First-principles data

## SiHOC(CH3)(CHC(CH3)(O)) adsorbed on Rh(211)
optB88-vdW//rev-vdW-DF2 results
remark: the same calculation in rev-vdW-DF2 missed its lab check; a bond is so stretched that an adsorbate may be little more than its pieces; some starts fell apart, so it may be short-lived
formation energy (against CH4(g), H2O(g), SiH4(g) and H2(g)): 1.42 eV

## substitutional fluorine impurity (F_O) in low-density (4.75 g cm⁻³) amorphous InGaZnO₄, O site originally coordinated by two Ga (1.84, 2.02 Å), In (2.25 Å) and Zn (2.35 Å), E_F at the CBM, referenced to ½F₂ and ½O₂
HSE06 results
remark: a learned potential made the glass; not checked against measurements; one site in one model
formation energy (charge +1): -0.61 eV